DFT results

Crystal	Symmetry	Functional	Product of shear modulus and interatomic spacing divided by the surface energy in the random phase approximation
CaYSi2	Amm2	derived from our DFT code (r2SCAN), and from the RPA on the lowest face (on RPBE's orbitals, with r2SCAN's relaxation)	16.3
Ni2ZnGe	Fm-3m	derived from VASP (r2SCAN), and from the RPA on the lowest face (on RPBE's orbitals, with r2SCAN's relaxation)	7.5